Computed values

Calculations on HfO2:(Nb,N) in the polar Pca2₁ phase, 3.12% cation-site Nb and 1.56% anion-site N (stress-free, one quasi-random Hf31NbO63N cell) with r²SCAN+rVV10 yield a Bader charge of Nb (average) of 2.78 e, a Bader charge of Hf (average) of 2.73 e, a Bader charge of O (average) of -1.36 e and a Bader charge of N (average) of -1.60 e.